Zr6N6TeS2 in P-31m | hybrid DFT (HSE06) | E_f -1.73 eV atom⁻¹
FrVTe2 in C2/c | DFT (r2SCAN) | E_f -0.83 eV atom⁻¹
ordered ReS0.5Te1.5 in P-1 | r²SCAN+D3(BJ) | E_f -0.29 eV atom⁻¹
IrRhNi2Al4 in R-3m | r²SCAN+rVV10 | E_f -0.83 eV atom⁻¹
ordered BaHf0.5Zr0.25Ti0.25S3 in I4mm | TM | E_f -1.93 eV atom⁻¹
BaAg2SiSe2Te2 in Fmm2 | PBEsol+SOC (remark: doubtful: it includes the strain energy of another functional's geometry) | E_f -0.60 eV atom⁻¹
CaPtH4 in Immm | DFT (r2SCAN) | E_f -0.56 eV atom⁻¹
CaY2Cu in P4/mmm | DFT (LDA) (remark: doubtful: it includes the strain energy of another functional's geometry) | E_f -0.01 eV atom⁻¹
Cd4ZnSeTe4 in Cm | DFT (r2SCAN) | E_f -0.60 eV atom⁻¹
ordered KSbS0.5Se1.5 in P1 | DFT (PBEsol) | E_f -0.69 eV atom⁻¹
CoNiW2P4 in P-3m1 | DFT (PBEsol) | E_f -0.61 eV atom⁻¹
In2Ga4Te3SSe2 in Cm | rev-vdW-DF2 | E_f -0.40 eV atom⁻¹
MgYCu2 in Fm-3m | r²SCAN+D3(BJ)+SOC | E_f -0.17 eV atom⁻¹
Ba3La3AsP2Se3 in Cm | DFT (r2SCAN) | E_f -2.02 eV atom⁻¹
ScIrAl2 in Cmcm | DFT (LDA) (remark: doubtful: it includes the strain energy of another functional's geometry) | E_f -0.84 eV atom⁻¹
NbSn3S8 in C2/m, sheet, 1 layer | HSE06+D3(BJ) (remark: doubtful: it includes the strain energy of another functional's geometry) | E_f -0.59 eV atom⁻¹
SrPd4Ag in F-43m | DFT (r2SCAN) | E_f -0.35 eV atom⁻¹
Ba2CaFeO6 in Fm-3m | DFT (PBEsol) | E_f -2.25 eV atom⁻¹
ordered Sn0.125Si0.875C in Fmm2 | WC (remark: doubtful: it includes the strain energy of another functional's geometry) | E_f -0.12 eV atom⁻¹
InAl2Sb3 in Imm2 | DFT (PBEsol) | E_f -0.10 eV atom⁻¹
Hf2ZrS2Se4 in C2/m | r²SCAN+D3(BJ) | E_f -1.67 eV atom⁻¹
GaAl2N3 in Cc | rev-vdW-DF2 (remark: doubtful: it includes the strain energy of another functional's geometry) | E_f -1.26 eV atom⁻¹
MgZrPdCu in F-43m | DFT (PBEsol) | E_f -0.42 eV atom⁻¹
MgTeMoO6 in P2_12_12 | SOGGA11 (remark: doubtful: it includes the strain energy of another functional's geometry) | E_f -1.55 eV atom⁻¹